Calculated properties

compound & functional & remark & thermodynamic threshold energy at 0 K [eV] \\
\hline
gas-phase dissociative electron attachment e⁻ + BEtCl2 → BCl2 + C2H5⁻ & CCSD(T)//ωB97X-D3(BJ) & not checked against measurements & 4.60 \\
NH$_2$⁺ + Mo + 2e⁻ fragmentation channel of gas-phase Mo(NH$_2$) under electron ionization & r²SCAN-D4//ωB97X-D3(BJ) & not checked against measurements; a structure keeps a stray imaginary mode & 13.68 \\
gas-phase dissociative electron attachment e⁻ + ZnMe(SiMe3) → Zn(SiMe3)⁻ + CH3 & B2GP-PLYP-D3(BJ)//ωB97X-D3(BJ) & not checked against measurements & 2.11 \\
the gas-phase dissociative electron attachment e⁻ + GeHCl → GeCl⁻ + H & B2GP-PLYP-D3(BJ)//ωB97X-D3(BJ) & not checked against measurements & 1.46 \\